C14H28CoN2O12 in P-1 by r2SCAN+U+rVV10 => elastic tensor component C45 7.6 GPa, elastic tensor component C46 -6.1 GPa, elastic tensor component C56 -3.0 GPa